At the r²SCAN level, SrZrF6 (Fm-3m) (remark: without LO-TO splitting) shows a maximum zone-center phonon frequency (no LO-TO splitting) of 621 1/cm.